First-principles data

We ran MACE-MPA-0 (machine-learned potential) on calcite-type AlBO3 (R-3c) and found that its formation energy is -2.87 eV per atom.
When RuCuAl₂ (P4/mmm) is calculated with PET-OMat-S (machine-learned potential), the volume per atom is 13.4 A^3/atom.
We ran PBEsol on an atomically thin sheet of VZrS₂Se₂ and found that its DOS near EF (about ±0.2 eV) is 0.517 states/eV per atom, its spin polarization near the Fermi level is 70.52 % and its largest atomic spin magnetic moment is 1.023 μ_B.
When CdSc2S4 (I-4) is calculated with PET-MAD-S 1.6 (machine-learned potential), the formation energy is -1.59 eV per atom.
We ran LAK on GeZrTi₂O₈ (Imm2) and found that its hole effective mass (harmonic mean over directions) is 1.989 m0.
We ran PBE on Sc₃Mn₂OsSi₃ (Amm2) and found that its cell length a is 3.775 angstrom, its b-axis lattice constant is 11.37 angstrom and its length of lattice vector c is 6.627 angstrom.
When InGa₃Al₂N₆ (P4̄m2) (-2.25% isotropic strain within the (110) plane) is calculated with PBE (remark: without LO-TO splitting), the highest-frequency Γ mode without LO–TO splitting is 759 cm-1.
When ordered Mg₀.₅Zn₀.₅O (Pmc2₁) (+1.6% [100] uniaxial strain, lateral dimensions fixed) is calculated with PBEsol, the hole effective mass (harmonic mean over directions) is 1.019 m0, the elastic strain energy is 1.743 meV/atom and the stress along the uniaxial loading direction (positive for tension) is 3.154 GPa.